formula & space group & case & method & remark & top optical phonon [cm-1] \\
\hline
monoclinic PdAs$_2$ (palladium diarsenide) & C2/c, #15 & - & LDA & without LO-TO splitting & 278 \\
triclinic HgIn$_2$SeTe$_3$ & P1, #1 & - & HSE & without LO-TO splitting & 197 \\
trigonal ordered PtS$_{1.5}$Te$_{0.5}$ & P3m1, #156 & - & HSE06+D3(BJ) & doubtful: it relaxed to a cell whose proportions differ from the given one's by over 8%; without LO-TO splitting & 350 \\
NaAlAsH & P63mc & at 12 GPa & HSE & without LO-TO splitting & 1842 \\
cubic TaSn & P2$_1$3, #198 & - & GGA-PBEsol & without LO-TO splitting & 231 \\
BaPb2F6 & Immm & - & r²SCAN & without LO-TO splitting & 315 \\
tetragonal AlGe$_2$Sb & I$\bar{4}$2d, #122 & under biaxial strain of +1.6% in the (001) plane & HSE & without LO-TO splitting & 360 \\
GeS2 & I-42d & +1.2% uniaxial strain along [110] & GGA-PBEsol & without LO-TO splitting & 397 \\
cubic LuNbO$_4$ (lutetium niobate) & F$\bar{4}$3m, #216 & - & r2SCAN+D3(BJ) & without LO-TO splitting & 972 \\
orthorhombic NaScSeTe & I2$_1$2$_1$2$_1$, #24 & - & GGA-PBEsol & without LO-TO splitting & 301 \\
tetragonal B$_7$N$_5$P$_2$ & I$\bar{4}$m2, #119 & under an applied pressure of 20 GPa & GGA-PBEsol & without LO-TO splitting & 1179 \\
rhombohedral LaCu$_2$Si & R$\bar{3}$m, #166 & using the LaNi$_2$Si cell parameters & MACE-MPA-0 (machine-learned potential) & without LO-TO splitting & 332 \\
FeSi-type RuGe & - & -1% strain applied along the [001] axis & GGA-PBEsol & without LO-TO splitting & 302 \\
tetragonal NiSn$_4$ & I4/mmm, #139 & under biaxial strain of -1.2% in the (001) plane & MACE-MPA-0 (machine-learned potential) & without LO-TO splitting & 174 \\
Cs2KAt3 & P-3m1 & - & r²SCAN & without LO-TO splitting & 102 \\
orthorhombic BaCa$_2$S$_3$ & Immm, #71 & - & HSE & without LO-TO splitting & 250 \\